First-principles data

DFT (r2SCAN) gives tetragonal O6SnSr2Zr [I4/m, #87] (+1.5% equibiaxial strain in (001), other strain components zero) an energy relative to the unstrained cell of 6.276 meV/atom and a mean in-plane stress, positive in tension of 5.017 GPa.
DFT (PBEsol) predicts that monoclinic AlMgO5P [P21/c, #14] (shear strain of +1.12% between the [010] and [001] directions) has an energy relative to the unstrained cell of 0.239 meV/atom and a shear stress of 0.499 GPa.